First-principles data

compound  symmetry  system  functional  formation enthalpy [eV]
cobalt aluminide  P2₁3, no. 198  neutral antisite Co on the Al sublattice (Co_Al), 32-atom cell, Al-rich  PBE  2.28